DFT results

Calculations on a neutral Ni vacancy in K2NiP2 [Cmcm] with r²SCANh yield a total magnetic moment change ΔM upon vacancy formation of 0.00 μ_B.